Calculated properties

[optB86b-vdW] SnGaAg2Se4 (I-4), Li_Ag (site 1 of 2), 1-in-10 replacement: density of states within about 0.4 eV of the Fermi level = 0.282 states/eV per atom
[HSE] Sc3S4 (I4/mmm), neutral Va_Sc (site 2 of 2), periodic cell with 35 atoms: density of states within about 0.4 eV of the Fermi level = 0.139 states/eV per atom
[HSE] Zr4InN (P2/m), neutral N vacancy, 24-atom cell: density of states within about 0.4 eV of the Fermi level = 0.586 states/eV per atom
[OFR2] Co6PdMn (P-6m2): density of states within about 0.4 eV of the Fermi level = 1.049 states/eV per atom, spin polarisation near the Fermi level = -60.21 %, largest spin moment on one atom = 3.289 μB
[r²SCAN+SOC] SnTi2 (P6_3/mmc), Lu_Sn, 1-in-12 replacement: density of states within about 0.4 eV of the Fermi level = 0.846 states/eV per atom
[HSE] Al4Ti2Hf (I4/mmm): density of states within about 0.4 eV of the Fermi level = 0.510 states/eV per atom
[HSE] Cu2Sb-type MnAlGe (P4/nmm), Sn substituting for Ge, 1 in 8: density of states within about 0.4 eV of the Fermi level = 0.295 states/eV per atom, spin polarisation near the Fermi level = -15.82 %, net spin moment of the cell = 28.91 μB, largest spin moment on one atom = 3.905 μB
[HSE] CsCl-type InPd, Bi_Pd, 1-in-16 replacement: density of states within about 0.4 eV of the Fermi level = 0.273 states/eV per atom
[GGA-PBEsol] IrZrAs (P31m), neutral As_Ir, periodic cell with 27 atoms: density of states within about 0.4 eV of the Fermi level = 0.540 states/eV per atom
[r²SCAN+rVV10] Cr3Hf3AsP2 (P-62m): density of states within about 0.4 eV of the Fermi level = 0.678 states/eV per atom, energy of mixing from HfCrP and HfCrAs in the P-62m structure = 31.70 meV/atom
[LDA] SnGaNi (F-43m), neutral Sn_i, periodic cell with 24 atoms: density of states within about 0.4 eV of the Fermi level = 0.362 states/eV per atom
[HSE] Pd3MgCa2Sb4 (P-4m2), neutral Sb_i, periodic cell with 30 atoms: density of states within about 0.4 eV of the Fermi level = 0.282 states/eV per atom
[r²SCAN] γ′-AlPt3, Mo_Al, 1-in-8 replacement: density of states within about 0.4 eV of the Fermi level = 0.524 states/eV per atom
[r²SCAN] NiTaP (Pnma): density of states within about 0.4 eV of the Fermi level = 0.302 states/eV per atom
[HISS] Al6Au3Co (P3m1), neutral Va_Au (next to 8 Al and 3 Au), periodic cell with 40 atoms: density of states within about 0.4 eV of the Fermi level = 0.173 states/eV per atom
[r²SCAN] VTi2CN2 (I4mm), P_C, 1-in-5 replacement: density of states within about 0.4 eV of the Fermi level = 0.505 states/eV per atom
[r²SCAN+D3(BJ)] V2WNbS8 (Pmm2), neutral Nb_i, periodic cell with 24 atoms (remark: doubtful): density of states within about 0.4 eV of the Fermi level = 0.282 states/eV per atom, spin polarisation near the Fermi level = -6.85 %, net spin moment of the cell = 0.371 μB, largest spin moment on one atom = 0.791 μB
[HSE] IrLaCa2Sr (P4/mmm): density of states within about 0.4 eV of the Fermi level = 0.594 states/eV per atom, shear modulus (Hill average) = 19.10 GPa, Young's modulus (Hill average) = 48.36 GPa, elastic constant C11 = 57.19 GPa, elastic constant C12 = 14.22 GPa, elastic constant C13 = 19.93 GPa
[HSE12] NbSi (P213), neutral Nb vacancy, 32-atom cell: density of states within about 0.4 eV of the Fermi level = 0.373 states/eV per atom
[LDA (VWN)] L12 SnNi3, Pb_Sn, 1-in-8 replacement: density of states within about 0.4 eV of the Fermi level = 0.875 states/eV per atom
[GGA-PBEsol] AlCo2Si (Fm-3m), neutral Co_Al, periodic cell with 32 atoms: density of states within about 0.4 eV of the Fermi level = 0.569 states/eV per atom, spin polarisation near the Fermi level = -5.51 %, net spin moment of the cell = 9.716 μB, largest spin moment on one atom = 0.656 μB
[r²SCAN+SOC] Pd3Pb2Se2 (R-3m), Sb substituting for Pb (6-fold site), 1 in 8: density of states within about 0.4 eV of the Fermi level = 0.349 states/eV per atom
[HSE] SnPt2La5 (Fmmm), neutral La_Pt (site 1 of 2), periodic cell with 32 atoms: density of states within about 0.4 eV of the Fermi level = 0.796 states/eV per atom
[HISS] MnPd14Au (P4/mmm), neutral Au-on-Pd antisite (site 3 of 5), 32-atom cell: density of states within about 0.4 eV of the Fermi level = 0.377 states/eV per atom, spin polarisation near the Fermi level = -56.65 %, net spin moment of the cell = 18.35 μB, largest spin moment on one atom = 4.524 μB